r2SCAN gives the 197Au Mössbauer spectrum of Ti4PdAu [P4/mmm] a quadrupole splitting (Au) of -2.28 mm/s, a field gradient Vzz (Au) of -21.5 ×10²¹ V/m² and a field gradient's asymmetry (Au) of 0.00.
r2SCAN predicts that the 193Ir Mössbauer spectrum of ZrIr2Si2 [I4/mmm] has a quadrupole splitting (Ir) of 0.90 mm/s, a field gradient Vzz (Ir) of 5.80 ×10²¹ V/m² and a field gradient's asymmetry (Ir) of 0.00.
r2SCAN predicts that the 197Au Mössbauer spectrum of La5Pt4AuAl15 [I4mm] has a quadrupole splitting (Au) of 0.12 mm/s, a field gradient Vzz (Au) of 1.09 ×10²¹ V/m² and a field gradient's asymmetry (Au) of 0.00.
r2SCAN gives the 193Ir Mössbauer effect in ZrTaCo$_2$Ir$_2$Zn$_2$ [#115] a quadrupole splitting (Ir) of 0.38 mm/s, a field gradient Vzz (Ir) of 2.33 ×10²¹ V/m² and a field gradient's asymmetry (Ir) of 0.64.
r2SCAN predicts that the 193Ir Mössbauer spectrum of Mn6FeIr [P4/mmm] has a quadrupole splitting (Ir) of -0.78 mm/s, a field gradient Vzz (Ir) of -4.90 ×10²¹ V/m² and a field gradient's asymmetry (Ir) of 0.46.
r2SCAN gives the 193Ir Mössbauer spectrum of Ba2Ir2Sn [C2/c] a quadrupole splitting (Ir) of 1.53 mm/s, a field gradient Vzz (Ir) of 9.58 ×10²¹ V/m² and a field gradient's asymmetry (Ir) of 0.45.
r2SCAN gives the 197Au Mössbauer effect in Sr$_3$Pt$_8$Au [#160] a quadrupole splitting (Au) of -0.22 mm/s, a field gradient Vzz (Au) of -2.05 ×10²¹ V/m² and a field gradient's asymmetry (Au) of 0.00.
r2SCAN predicts that the 193Ir Mössbauer effect in Mg$_2$IrSi [#194] has a quadrupole splitting (Ir) of -0.65 mm/s, a field gradient Vzz (Ir) of -4.20 ×10²¹ V/m² and a field gradient's asymmetry (Ir) of 0.00.
r2SCAN predicts that the 193Ir Mössbauer effect in Mg$_4$IrPdGe$_2$ [#187] has a quadrupole splitting (Ir) of 0.74 mm/s, a field gradient Vzz (Ir) of 4.82 ×10²¹ V/m² and a field gradient's asymmetry (Ir) of 0.00.
r2SCAN gives the 197Au Mössbauer spectrum of La4AuGe3 [Pmm2] a quadrupole splitting (Au) of 3.43 mm/s, a field gradient Vzz (Au) of 30.8 ×10²¹ V/m² and a field gradient's asymmetry (Au) of 0.54.
r2SCAN predicts that the 119Sn Mössbauer spectrum of La4AuSn [P21/m] has a quadrupole splitting (Sn) of -0.22 mm/s, a field gradient Vzz (Sn) of 2.65 ×10²¹ V/m² and a field gradient's asymmetry (Sn) of 0.38.
r2SCAN+rVV10 predicts that the 197Au Mössbauer effect in Cs$_3$KAu$_2$Sb$_2$ [#6] has a quadrupole splitting (Au) of -5.49 mm/s, a field gradient Vzz (Au) of -51.6 ×10²¹ V/m² and a field gradient's asymmetry (Au) of 0.13.
r2SCAN predicts that the 197Au Mössbauer effect in Ca$_2$Au$_2$Sn [#127] has a quadrupole splitting (Au) of 2.94 mm/s, a field gradient Vzz (Au) of 27.7 ×10²¹ V/m² and a field gradient's asymmetry (Au) of 0.10.
r2SCAN+rVV10 gives the 197Au Mössbauer effect in AuSb$_5$ [#12] a quadrupole splitting (Au) of -1.70 mm/s, a field gradient Vzz (Au) of -16.0 ×10²¹ V/m² and a field gradient's asymmetry (Au) of 0.04.
r2SCAN predicts that the 193Ir Mössbauer effect in IrPdPt$_6$ [#123] has a quadrupole splitting (Ir) of 0.10 mm/s, a field gradient Vzz (Ir) of 0.64 ×10²¹ V/m² and a field gradient's asymmetry (Ir) of 0.00.
r2SCAN+rVV10 gives the 197Au Mössbauer effect in AuPbSb [#186] a quadrupole splitting (Au) of 3.06 mm/s, a field gradient Vzz (Au) of 28.8 ×10²¹ V/m² and a field gradient's asymmetry (Au) of 0.00.